## In5GaS8 (space group I-4), neutral Ga interstitial, 28-atom cell, from the pure elements
rev-vdW-DF2 results
remark: doubtful: it includes the strain energy of another functional's geometry
defect formation enthalpy ΔHf: 0.87 eV

## NbWMoCo5 (space group Amm2), neutral Mo vacancy, 32-atom cell, from the pure elements
HSE results
remark: doubtful: it includes the strain energy of another functional's geometry
defect formation enthalpy ΔHf: 0.57 eV

## ordered PtS₀.₅Se₁.₂₅Te₀.₂₅ (space group P3m1), neutral vacant Pt site (site 3 of 4), supercell size: 36 atoms, reference: pure elements
SevenNet-0 (machine-learned potential) results
remark: doubtful: it includes the strain energy of another functional's geometry
defect formation enthalpy ΔHf: 2.20 eV

## ordered Hg₀.₅Zn₀.₅S₀.₅Se₀.₅ (space group R3m), neutral vacant Zn site, supercell size: 28 atoms, reference: pure elements
r²SCAN results
defect formation enthalpy ΔHf: 2.83 eV

## V2CrCo (space group P4/mmm), neutral Cr vacancy, 32-atom cell, from the pure elements
GGA-PBEsol results
defect formation enthalpy ΔHf: 2.23 eV

## As1 B3 P2 (space group Pmm2), neutral antisite As on the B sublattice (site 3 of 4), supercell size: 24 atoms, reference: pure elements
WC results
remark: doubtful: it includes the strain energy of another functional's geometry
defect formation enthalpy ΔHf: 4.20 eV

## Co4 Ta1 Zr1 (space group F4̄3m), neutral antisite Ta on the Zr sublattice, supercell size: 24 atoms, reference: pure elements
MACE-MPA-0 (machine-learned potential) results
defect formation enthalpy ΔHf: 0.13 eV

## Al1 F1 O4 Se1 (space group P1̄), neutral F self-interstitial, supercell size: 28 atoms, reference: pure elements
DFT-LDA results
remark: doubtful: it includes the strain energy of another functional's geometry
defect formation enthalpy ΔHf: 0.65 eV

## Al1 Ir1 V6 (space group Pm3̄), neutral vacant Ir site, supercell size: 32 atoms, reference: pure elements
PET-OMAD-S (machine-learned potential) results
defect formation enthalpy ΔHf: 4.96 eV

## ZrTa3Nb4 (space group P4/mmm), neutral Zr vacancy, 32-atom cell, from the pure elements
BEEF-vdW results
remark: doubtful: it includes the strain energy of another functional's geometry
defect formation enthalpy ΔHf: 1.88 eV

## ordered GaAs₀.₂₅Sb₀.₇₅ (space group P4̄m2), neutral vacant Sb site (site 1 of 2), supercell size: 32 atoms, reference: pure elements
r²SCAN results
defect formation enthalpy ΔHf: 3.22 eV

## RhPdCuAl (space group F-43m), neutral Pd-on-Cu antisite, 32-atom cell, from the pure elements
GGA-PBEsol results
defect formation enthalpy ΔHf: 0.67 eV